Computed values

We ran PBE+U on RbNa$_2$NiO$_3$ in Pmmn and found that its maximum atom-resolved spin moment is 1.900 μ_B.